MnBi2S4, sheet; HSEsol; electron affinity: 4.5 eV
WS2, sheet, +1.6% biaxial strain in its plane; WC; electron affinity: 4.1 eV
BiSb3Te6, two-dimensional structure; LAK; electron affinity: 4.0 eV
Zr2Se3S, two-dimensional structure; HSE06; electron affinity: 5.0 eV
In2SeS, two-dimensional structure, isotropic in-plane strain of -1%; HSE03 (remark: doubtful); electron affinity: 4.3 eV
InGaSSe, sheet, +0.5% biaxial strain in its plane; HSE06@PBE; electron affinity: 4.3 eV
MoSeTe, sheet, +2.4% biaxial strain in its plane; AM05 (remark: doubtful); electron affinity: 4.5 eV
Sn3PbS2Se2, two-dimensional structure, isotropic in-plane strain of +4.5%; PBE (remark: doubtful); electron affinity: 3.3 eV
CaCdCl4, two-dimensional structure, uniaxial strain of -3% in the sheet plane, transverse to the shortest primitive vector; RPBE; electron affinity: 4.0 eV
W2MoS4Se2, two-dimensional structure; r2SCAN (remark: doubtful); electron affinity: 4.1 eV
LuTaS2Se2, two-dimensional structure, isotropic in-plane strain of +0.5%; RPBE (remark: doubtful); electron affinity: 5.6 eV
Bi2Te3, sheet; HSE06; electron affinity: 4.3 eV
InS, sheet, +1.5% biaxial strain in its plane; r2SCAN; electron affinity: 4.4 eV
GeBiSbS4, two-dimensional structure; LDA (remark: doubtful); electron affinity: 6.1 eV
HfTiS2Se2, two-dimensional structure; PBE; electron affinity: 5.4 eV
BiSbS3, two-dimensional structure; PBE (remark: doubtful); electron affinity: 5.3 eV